First-principles data

| crystal | symmetry | system | theory | remark | result |
|---|---|---|---|---|---|
| Ni2Si | Pnma | dissolved K, rich limits set by the pure elements or spontaneous vacancies, ignoring other compounds | PBEsol on r²SCAN geometries | the same calculation in r2SCAN missed its lab check; this route is in doubt | Q (V_Ni mechanism, equilibrium, Ni-rich, from the most stable site) 4.29 eV; equilibrium activation energy for diffusion by the Ni vacancy mechanism, relative to its most stable site (Si-rich limit) 1.40 eV |
| reaction of BCl2I with HI to form BClI2 and HCl in the gas phase | - | - | PBE0-D3(BJ)//ωB97X-D3(BJ) | the same calculation in ωB97M-V missed its lab check on activation energies | enthalpy of activation at 298 K (singlet pathway, from separated reactants) 81.7 kJ mol⁻¹ |